DFT results

We ran r2SCAN+rVV10 on r2SCAN geometries on a single interstitial Li atom in a-Si4O5N2 (Fermi level at mid-gap) (remark: not checked against measurements; a learned potential made the glass) and found that its most stable charge state is 1 e.
When an added zinc atom in borosilicate glass with B:Si = 4:15 (Fermi level at mid-gap) is calculated with DD-PBE0 on r2SCAN geometries (remark: not checked against measurements; the glass is a bond-switching model; no lower charge was tried), the most stable charge state is 0.00 e.
When an extra Sc atom in amorphous Si3N4 (Fermi level at mid-gap) is calculated with DD-PBE0 on r2SCAN geometries (remark: not checked against measurements; a learned potential made the glass; the guest binds to a flaw of the glass in some cells), the most stable charge state is 1 e.
We ran DD-PBE0 on r2SCAN geometries on a single interstitial Ga atom in a-Si4O5N2 (Fermi level at mid-gap) (remark: not checked against measurements; a learned potential made the glass; the cell was lower at charge 0, which isn't counted) and found that its most stable charge state is 1 e.
We ran DD-PBE0 on r2SCAN geometries on an extra potassium atom in amorphous SiO2 with an OH content of one group per six Si atoms (Fermi level at mid-gap) (remark: not checked against measurements; the glass is a bond-switching model) and found that its most stable charge state is 1 e.
When a single In impurity in OSG (SiCOH) with a CH3/Si ratio of 1 (Fermi level at mid-gap) is calculated with r2SCAN+rVV10 on r2SCAN geometries (remark: not checked against measurements; the glass is a bond-switching model), the most stable charge state is 1 e.
When an extra Ga atom in ordinary-density amorphous SiO2 built by bond switching (Fermi level at mid-gap) is calculated with DD-PBE0 on r2SCAN geometries (remark: not checked against measurements; the glass is a bond-switching model), the most stable charge state is 1 e.
When a single interstitial Ba atom in a-Al2O3 (Fermi level at mid-gap) is calculated with DFT (r2SCAN) (remark: not checked against measurements; a learned potential made the glass), the most stable charge state is 2 e.